Calculated properties

formula; symmetry; functional; ρ [g cm⁻³]; decomposition energy (negative if stable) [meV/atom]; cohesive energy [eV per atom]; DOS at EF [per eV per atom]
Y2MoN3; No. 71; r2SCAN; 6.44; 149; 6.09; 0.42
Gd7Y3Pd6; No. 189; r2SCAN; 8.43; 59; 4.69; 0.77